DFT results

According to PBEsol, Cu at the symmetric Σ11 (113)[1-10] tilt GB in face-centered cubic Al (1.08 solute atoms per nm²) (remark: the same calculation in r2SCAN missed its lab check) has a segregation energy from its most stable site in bulk Al (negative if bound) (most stable site) of -0.06 eV.